We ran r²SCAN on a-SiO$_{2}$/a-HfO$_{2}$ (Be oxide layer) (remark: a learned potential made the glass) and found that its added thickness is 1.14 Å and its formation energy per cation from the crystalline oxide is 0.498 eV.
When 1L-Sb$_{2}$Te$_{3}$ in contact with NiTe$_{2}$ is calculated with r2SCAN+rVV10 with HSE06 band edges (remark: this method failed a lab check: a barrier's change between two contacts, against spectra), the Schottky barrier to the conduction band is 0.0687 eV and the Schottky barrier to the valence band is 0.665 eV.
When TiAl$_{3}$(001) covered by TiB$_{2}$(0001), fit 3 is calculated with r2SCAN+rVV10, the ideal work of separation (W$_{sep}$) is 5.51 J/m², the d$_{min}$ (film–substrate) is 2.24 Å and the Φ(TiB$_{2}$) − Φ(TiAl$_{3}$) is 1.83 eV.
When P-3m1 SrMg2Sb2(0001) on P4/nmm LaSF(001) is calculated with r2SCAN+rVV10, the ideal work of separation (W$_{sep}$) is 0.712 J/m², the d$_{min}$ (film–substrate) is 2.49 Å and the interfacial dipole shift is -0.357 eV.
When SiSe (Pnma) is calculated with r2SCAN+rVV10, the incompressibility is 22 GPa.
When RhSi(110)/AlF$_{3}$(10$\bar{1}$4) is calculated with r2SCAN+rVV10 with HSE06 band edges (remark: this method failed a lab check: a barrier's change between two metals on one substrate), the Schottky barrier to the conduction band is 3.53 eV and the Schottky barrier to the valence band is 7.22 eV.
When Ag(001) on CaF2(111) (fluorite structure) is calculated with r2SCAN+rVV10 with HSE06 band edges, the Schottky barrier to the conduction band is 3.68 eV.
We ran r2SCAN+rVV10 with HSE06 band edges on Zr$_{5}$Te$_{4}$(110)/La$_{2}$SiO$_{5}$(10$\bar{1}$) (remark: this method failed a lab check: a barrier's change between two metals on one substrate) and found that its Schottky barrier to the conduction band is 1.73 eV and its Schottky barrier to the valence band is 4.51 eV.
When LaSi/InGaP$_{2}$(110) is calculated with r2SCAN with HSE06 band edges (remark: this method failed a lab check: a barrier's change between two contacts on one III–V crystal; this method failed a lab check: a barrier's change between two nitrides or other such compounds on Si or Ge), the Schottky barrier to the conduction band is 1.27 eV and the Schottky barrier to the valence band is 0.462 eV.
We ran HSE06 + SOC on GaSb/In0.6875Al0.3125As0.375Sb0.625 on GaSb(001) and found that its CBO (In$_{0.6875}$Al$_{0.3125}$As$_{0.375}$Sb$_{0.625}$ relative to GaSb) is -0.182 eV, its VBO (GaSb relative to In$_{0.6875}$Al$_{0.3125}$As$_{0.375}$Sb$_{0.625}$) is 0.193 eV, its calculated bandgap of GaSb is 0.589 eV and its calculated bandgap of In$_{0.6875}$Al$_{0.3125}$As$_{0.375}$Sb$_{0.625}$ is 0.600 eV.
We ran r2SCAN+rVV10 with HSE06 band edges on I41/amd YSi2(001) on F-43m ZnS(110) (remark: this method failed a lab check: a barrier's change between two metals on one substrate) and found that its Schottky barrier to the conduction band is 1.61 eV and its Schottky barrier to the valence band is 1.79 eV.
We ran r2SCAN+rVV10 on Os(0001) on WO3(010) (monoclinic tungsten trioxide structure) (remark: this method failed a lab check: a work of adhesion's change between two substrates) and found that its separation work is 0.880 J/m², its min(W$_{sep}$, 2γ_metal) is 0.884 J/m² and its Young's contact angle is 139 °.